crystal  symmetry  system  method  remark  electron affinity χ [eV]  measured
ordered Sn₀.₅Ge₀.₅S₀.₅Se₁.₅  Cm  atomically thin sheet, 4 layers  PBE+D3(BJ)  doubtful  5.81  -
ordered InTe₀.₅Se₀.₅  -  atomically thin sheet  LAK  doubtful  3.93  -
wurtzite BeTe  -  (112̄0) surface plane, 16.0 Å film  PBE  -  3.04  -
c-Si  -  (111) surface plane, 6.3 Å film, hydrogen-capped  PBE0@PBE  -  2.88  -
AlSb  -  (112̄0) thin film, about 11 Å thick  PBEsol  -  3.95  -
rhombohedral BN  -  atomically thin sheet, 1 layer  r2SCAN  -  0.81  BN (cubic, F-43m): electron affinity = -0.3 eV
FePdSi₂  P2₁  (001) surface plane, 4.7 Å film  r2SCAN  doubtful  4.58  -
ordered Ge₀.₅Sn₀.₅S₀.₅Se₀.₅  R3m  (112̄0) surface plane, 4.0 Å film  HSE06@PBE  -  3.54  -